Computed values

According to r²SCAN, a neutral V_N center in hexagonal ordered Ta₀.₅Nb₀.₅N (P6̄m2) (48-atom cell) has a near-Fermi-level density of states (DOS, window half-width ≈ 0.4 eV) of 0.209 states/eV per atom.
According to PBEsol, a F_N center (next to 6 Mo) in trigonal VMo₃N₄ (P3̄m1) (under -1% of biaxial strain in the (0001) plane, 25% F) has a near-Fermi-level density of states (DOS, window half-width ≈ 0.4 eV) of 0.498 states/eV per atom.
At the revPBE+D3(BJ) level, a neutral Oᵢ center in rhombohedral MgSi₂ (R3̄m) (48-atom cell) shows a near-Fermi-level density of states (DOS, window half-width ≈ 0.4 eV) of 0.210 states/eV per atom.
At the PBE level, Cu substituting for Fe (site 1 of 2) in Fe2CoNiB4 (Pm) (25% Cu) shows a near-Fermi-level density of states (DOS, window half-width ≈ 0.4 eV) of 0.450 states/eV per atom, a net spin magnetisation per cell of 0.000 μB and a maximum local spin moment of 0.000 μB.
According to AM05, a neutral V_Mo center (next to 1 Ge and 9 Si) in orthorhombic Mo₃GeSi₅ (Fmm2) (27-atom cell) (remark: doubtful: the average over energy may be far from the value at the Fermi level itself, and can even change the other way) has a near-Fermi-level density of states (DOS, window half-width ≈ 0.4 eV) of 0.159 states/eV per atom.
According to r²SCAN, a P_C center (next to 3 Si and 1 Ta) in hexagonal TaSiC₂ (P6₃mc) (1 in 16) has a near-Fermi-level density of states (DOS, window half-width ≈ 0.4 eV) of 0.309 states/eV per atom.
According to rev-vdW-DF2, a neutral Arᵢ center in hexagonal WTiMo₂S₈ (P6̄m2) (36-atom cell) has a near-Fermi-level density of states (DOS, window half-width ≈ 0.4 eV) of 0.171 states/eV per atom.
At the PBEsol+D3(BJ) level, a Zn_Ga center (next to 1 As and 3 Sb) in trigonal InGa₂SbAs₂ (P3m1) (1 in 8) shows a near-Fermi-level density of states (DOS, window half-width ≈ 0.4 eV) of 0.115 states/eV per atom.
At the optB88-vdW level, Ta substituting for Zr (site 2 of 2) in HfZr2MoB8 (Pmmm) (12.5% Ta) shows a near-Fermi-level density of states (DOS, window half-width ≈ 0.4 eV) of 0.249 states/eV per atom.
At the r²SCAN level, monoclinic Ta₂TiVSi₈ (Cm) shows a near-Fermi-level density of states (DOS, window half-width ≈ 0.4 eV) of 0.425 states/eV per atom.
At the r²SCAN level, monoclinic YTaSe₆ (Pm) shows a near-Fermi-level density of states (DOS, window half-width ≈ 0.4 eV) of 0.244 states/eV per atom.
According to GFN1-xTB (tight binding), lacunar spinel GaNb₄Se₈ has a near-Fermi-level density of states (DOS, window half-width ≈ 0.4 eV) of 0.953 states/eV per atom.